Q: What does HSE06-D3(BJ)//r²SCAN+rVV10 with a CCSD(T) cluster correction give for the reaction O-SnMe(NMe2)2* + NH3 → O-SnMe(NH2)(NMe2)* + HNMe2 (co-reactant's ligand exchange; following O-H* + SnMe(NMe2)3 → O-SnMe(NMe2)2* + HNMe2; the grafted Sn is bonded to one O of the surface) on α-cristobalite SiO2(101) slab with 4.9 single Si–OH groups per square nanometer of surface (1.63 nm² cell) (remark: r2SCAN+rVV10 missed its lab check on barriers; a barrierless path may exist)?
A: The forward barrier from the adsorbed state is 0.57 eV, the ΔE‡ relative to separated reactants is -0.07 eV, the reverse barrier from the adsorbed products is 0.78 eV and the overall barrier height including desorption, max(Ej − Ei) over all states i and later states j is 0.90 eV.

Q: What does PBEsol + harmonic transition-state theory on rescaled r²SCAN geometries and vibrations give for diffusion of interstitial N in TaSi2 (P6222, #180) (in the fastest direction, within the (001) plane, under 1 bar each of NH3 and H2, as if the solution stayed dilute and no compound formed) (remark: not checked against measurements; a lower path may have been missed)?
A: The common logarithm of the permeability coefficient in atoms per metre per second at 100 °C is -21.6, the common logarithm of the permeability coefficient in atoms per metre per second at 400 °C is -1.6 and the common logarithm of the permeability coefficient in atoms per metre per second at 800 °C is 7.9.